Calculated properties

Compound & Space group & System & Functional & Remark & Result \\
\hline
Ag$_{2}$Al$_{2}$SeS$_{3}$ & No. 5 & (110) facet & r2SCAN meta-GGA & - & surface energy 0.50 J m⁻² \\
YMg$_{2}$Au$_{3}$ & No. 164 & - & r2SCAN meta-GGA & - & magnetic moment 0.00 Bohr magnetons per atom \\
AuGa$_{3}$(NO$_{2}$)$_{4}$(NO$_{3}$)$_{16}$ & No. 5 & - & HSE06 hybrid DFT & - & computed band gap E$_{g}$ 3.62 eV \\
ScInN$_{2}$ & No. 26 & - & a search for surface states (r2SCAN) & may differ on a face or cut of like energy & computed band gap narrowing due to unoccupied surface states 0.24 eV; computed extension of filled surface states into the gap from the valence band edge 0.38 eV; computed total extent of surface states into the band gap 0.61 eV \\